SevenNet-0 (machine-learned potential) gives the (001) surface of manganese disulfide (MnS₂) (No. 205) (10.9 Å thick layer) a surface formation energy of 0.63 J m-2.
PET-OMAD-S (machine-learned potential) gives the (010) surface of ordered Hf₀.₅Ti₀.₅MoC₂ (No. 12) (7.8 Å thick layer) a surface formation energy of 3.14 J m-2.